DFT results

With DFT (PBEsol), we obtain for SrCeO3 (P3m1) (-3% biaxial strain in the (0001) plane) (remark: doubtful) a hole effective mass (harmonic mean over directions) of 3.676 mₑ.
With DFT (PBE), we obtain for ordered In0.5Al0.5N (Pna2_1, orthorhombic) (+1% uniaxial strain along [010]) a hole effective mass (harmonic mean over directions) of 0.484 mₑ, an E_strained − E_unstrained of 0.824 meV per atom and a uniaxial stress σ (positive in tension) of 2.099 GPa.
Calculations on GeSi2N4 (P21/m) with vdW-DF yield a hole effective mass (harmonic mean over directions) of 1.134 mₑ.
With r2SCAN+rVV10, we obtain for LiAgCl2 (R-3m, rhombohedral) (-2% uniaxial strain along [0001]) a hole effective mass (harmonic mean over directions) of 1.038 mₑ, an E_strained − E_unstrained of 0.966 meV per atom and a uniaxial stress σ (positive in tension) of -0.764 GPa.